First-principles data

| formula | system | method | remark | log10 of the net turnover frequency in s⁻¹ at 250 °C, neglecting competing reactions | log10 of the net turnover frequency in s⁻¹ at 400 °C, neglecting competing reactions | log10 of the net turnover frequency in s⁻¹ at 550 °C, neglecting competing reactions |
|---|---|---|---|---|---|---|
| amorphous SiO2 with 4.1 OH per nm² | reaction O-H* + MoOCl4 → O-MoOCl3* + HCl at a full inhibitor layer of trimethoxy(propyl)silane (bound by Si(nPr)(OMe)3 + H* → SiC5H13O2* + CH4O; 2.8 per nm²), less one molecule per cell,, 1.45 nm² cell, gas at 10 Pa | transition-state theory on optB88-vdW//r²SCAN+rVV10 | not checked against measurements; one patch of a glass that a learned potential made; the slab has a lower form; with estimated vibrations | 2.7 | 1.9 | 1.5 |